initially bare Si(100), with buckled dimers (p(2×2)), after adsorbing 6.8 Cl per nm², removal of one surface atom as SiCl(g), 1.18 nm² cell by RPBE//r2SCAN+rVV10 (remark: not checked against measurements; an upper bound) => removal energy (at the easiest site found, with any ligands taken from the surface) 5.04 eV